DFT results

clean (111) surface of copper, reaction [C5H7O2]* + HfCp(OMe)3 → OMe* + [C5H7O2]Hf(C5H5)(OMe)2* (HfCp(OMe)3 = (cyclopentadienyl)trimethoxohafnium) at a full inhibitor layer of acetylacetone (enol) (bound by Hacac → C5H7O2* + ½ H2; 2.7 per nm²), surface cell area 1.48 nm², p = 10 Pa by transition-state theory on rev-vdW-DF2//r2SCAN+rVV10 (remark: not checked against measurements; a higher saddle may lie on the way; a product has no bond to the surface, and might desorb; an unconfirmed saddle; the product can fall back, so it assumes a further step that takes 1 s; with estimated vibrations) => log10(r$_{net}$ / s⁻¹) per site at 150 °C, competing reactions neglected -10.2, log10(r$_{net}$ / s⁻¹) per site at 250 °C, competing reactions neglected -9.4, log10(r$_{net}$ / s⁻¹) per site at 350 °C, competing reactions neglected -10.2
Mo(PhEt)2-exposed amorphous SiO$_{2}$ (4.1 OH·nm⁻²) carrying O-Mo(PhEt)(PhEt·H)* from reaction with O-H*, reaction Mo(PhEt)(PhEt·H)* + H2 → MoH(PhEt)(PhEt·H)* + H* (with that H on an atom that held the fragment, and then MoC16H22 leaves to the gas), surface cell area 1.45 nm², p = 10 Pa by transition-state theory on rev-vdW-DF2//r2SCAN+rVV10 (remark: not checked against measurements; a lower path may exist; an approximate top, which may be no true saddle; an upper limit; one patch of a glass that a learned potential made; the precursor's own reaction is doubtful; the saddle covers only part of the step; the slab has a lower form) => log10(r$_{net}$ / s⁻¹) per site at 150 °C, competing reactions neglected -8.1, log10(r$_{net}$ / s⁻¹) per site at 250 °C, competing reactions neglected -5.9, log10(r$_{net}$ / s⁻¹) per site at 350 °C, competing reactions neglected -4.4, log10(r$_{net}$ / s⁻¹) per site at 450 °C, competing reactions neglected -3.3
clean (0001) surface of ruthenium, reaction Ru(tmm)(CO)3 → Ru(tmm)(CO)2* + CO* (Ru(tmm)(CO)3 = tricarbonyl(trimethylenemethane)ruthenium) at a full inhibitor layer of benzoic acid (bound by PhCOOH → C7H5O2* + ½ H2; 1.9 per nm²), surface cell area 1.57 nm², p = 10 Pa by transition-state theory on r2SCAN+rVV10 (remark: not checked against measurements; from a constrained structure, not a true saddle; the inhibitors move aside, over an unknown barrier; the top is only an upper limit; the top may be a constrained point on the way into the layer; with estimated vibrations) => log10(r$_{net}$ / s⁻¹) per site at 150 °C, competing reactions neglected -13.4, log10(r$_{net}$ / s⁻¹) per site at 250 °C, competing reactions neglected -11.0, log10(r$_{net}$ / s⁻¹) per site at 350 °C, competing reactions neglected -9.4
(0001) facet of wurtzite-type ZnO bearing 5.6 bridging hydroxyl (OH) groups per square nanometer, reaction O-H* + Ru(EtCp)2 → O-Ru(EtCp)* + EtCpH (Ru(EtCp)2 = bis(ethylcyclopentadienyl)ruthenium) at a full inhibitor layer of butanethiol (bound by BuSH + OH* → C4H9S* + H2O; 5.5 per nm²), less one molecule per cell,, surface cell area 1.44 nm², p = 10 Pa by transition-state theory on optB88-vdW//r2SCAN+rVV10 (remark: not checked against measurements; from a constrained structure, not a true saddle; the final products' energy is unknown; the polar slab has an unscreened field; with estimated vibrations) => log10(r$_{net}$ / s⁻¹) per site at 150 °C, competing reactions neglected -47.2, log10(r$_{net}$ / s⁻¹) per site at 250 °C, competing reactions neglected -38.5, log10(r$_{net}$ / s⁻¹) per site at 350 °C, competing reactions neglected -32.5